{"formula": "Ga2NP", "sg": "R3m", "xc": "MACE-MPA-0 (machine-learned potential)", "cell volume per atom [Å3/atom]": 16.2}